## BeTe (001) with a Sb overlayer
r²SCAN results
interface energy: 0.71 J/m²

## Si (100) with a CoSn2 overlayer
r²SCAN results
interface energy: 0.76 J/m²

## Si (111) with a TiB overlayer
r²SCAN results
interface energy: 1.11 J/m²

## Si (111) with a PdGe overlayer
r²SCAN results
interface energy: 0.36 J/m²

## ScRh on 6H-SiC(000-1)
r²SCAN results
interface energy: 1.69 J/m²

## Ti3Pd5 on 3C-SiC(001)
r²SCAN results
interface energy: 0.64 J/m²

## Y2C on 6H-SiC(0001)
r²SCAN results
interface energy: 1.13 J/m²

## diamond (100) with a GdB6 overlayer
r²SCAN results
interface energy: 4.14 J/m²

## β-Ga2O3 (001) with an YIr overlayer
r²SCAN results
interface energy: -2.52 J/m²

## Ge (100) with a Li overlayer
r²SCAN results
interface energy: -1.17 J/m²

## 4H-SiC (0001) with an AuAl2 overlayer
r²SCAN results
interface energy: 2.01 J/m²

## InAlAs2 (001) with a Pt2Si overlayer
r²SCAN results
interface energy: 0.68 J/m²